First-principles data

With PET-OMAD-S (machine-learned potential), we obtain for Pd6SnPb (Fm-3m) a transverse sound velocity vt of the polycrystalline aggregate of 2.131 km/s and an elastic Debye temperature θD of 282.2 K.